r2SCAN gives a boron interstitial defect in Cd3 Pt5 (space group P4/mmm) a binding energy of one added B atom of 1.67 eV, a volume that one added B atom takes up of 9.4 Å³ and a change of the cell's net moment with one B atom added of 0.00 μB.